formula, symmetry, case, method, remark, E_surf [J/m2]
B₂S(105) surface, "I4₁/amd, No. 141", -, r2SCAN, may be polar, 1.79
LaCo4Ru, Cmmm, (221) surface, PBEsol, -, 2.03
VCoRuSi(201) surface, "P4/nmm, No. 129", -, r2SCAN, -, 2.62
LaCoB₄(021) surface, "Pbam, No. 55", -, r2SCAN, -, 1.60
Mn₂Be(112) surface, "I4/mcm, No. 140", -, r2SCAN, -, 2.20
Zr₂Ir₃Pt₃(001) surface, "Pmmm, No. 47", -, PBEsol, -, 2.75
Mn₄Co₈Si₃B(111) surface, "Pm3̄m, No. 221", -, r2SCAN, -, 2.39
LiMgSc₅V₂N₈(001) surface, "P2/m, No. 10", -, r2SCAN, -, 0.55
Cs₃(TeO₃)I(112̄0) surface, "P3, No. 143", -, r2SCAN, -, 0.12
NdFeO3, Pnma, (012) surface, r2SCAN+U, -, 1.46
BiNbReO6, P-1, (001) surface, r2SCAN, may be polar, 1.26
BaCuTiTe₃(011) surface, "Cmcm, No. 63", -, PBEsol, -, 0.35
Co₅Ni(0001) surface, "P3̄m1, No. 164", -, r2SCAN, -, 2.70
lithium tetraiodoindate(103̄) surface, "P2₁/c, No. 14", -, r2SCAN+rVV10, perhaps lowered by a distortion, 0.15
Ba2Mn2O5, C2, (011) surface, r2SCAN, may be polar, 1.01
Cs₂Ba₃Bi₄(101̄) surface, "P2₁/c, No. 14", -, r2SCAN+rVV10, -, 0.51
Mn22RuB6, Cm, (100) surface, r2SCAN, -, 2.15
SrLaMnSbO₆(112̄) surface, "Pc, No. 7", -, r2SCAN+U, may be polar, 1.14
Ca₄MgNiSi₂(211) surface, "I4/mcm, No. 140", non-spin-polarized, r2SCAN, -, 0.72
CrRu₆Ga₄Al(100) surface, "Immm, No. 71", -, r2SCAN, -, 2.11
Cr6Co3NiSi2C2, R-3m, (0001) surface, r2SCAN, -, 2.43
tricobalt tetraselenide(201̄) surface, "C2/c, No. 15", -, r2SCAN, -, 0.59
YMgCu₄(0001) surface, "P6₃mc, No. 186", -, r2SCAN, -, 1.45
Mn₃Rh₄Ge(202̄5) surface, "R3̄m, No. 166", -, r2SCAN, -, 1.85
C14 Laves phase NbFe₂(112̄0) surface, -, -, r2SCAN, -, 2.72
Mn₂Pd₆B(102) surface, "P4/mmm, No. 123", -, r2SCAN, -, 1.65
CdMnO3, R-3c, (01-12) surface, r2SCAN+U, may be polar, 1.28
Ti₂Sn(112̄0) surface, "P6₃/mmc, No. 194", -, r2SCAN, -, 1.46
Cu₂MgGeSe₄(112) surface, "I4̄, No. 82", -, r2SCAN+rVV10, may be polar, 0.65
V₃Mn₄Ga(310) surface, "Im3̄m, No. 229", -, r2SCAN, -, 2.15
NaOsSiO₅(221̄) surface, "C2/c, No. 15", -, r2SCAN, -, 1.21
TlZr₂O₂(112) surface, "I4/mmm, No. 139", -, r2SCAN, -, 1.25